[HSE06] Mg2CdHgSe4 in No. 8, (010) surface plane, 8.6 Å film: average nearest-neighbor distance = 2.551 Å, extent of the slab's atomic coordinates along the surface normal = 6.951 Å, minimum interatomic distance = 2.505 Å
[HSE06] ZrPtSSe3, Sn_Zr defect in a sheet, 1 in 6 (remark: doubtful): electron affinity χ = 4.6 eV
[r2SCAN] ScPd4As2 in No. 136: density of electronic states g(E) within roughly 0.4 eV on either side of the Fermi level = 0.533 states/eV per atom
[rVV10] Zr3TiSeTe7 in No. 156, P_Te defect (site 6 of 7), 1 in 21: density of electronic states g(E) within roughly 0.4 eV on either side of the Fermi level = 0.443 states/eV per atom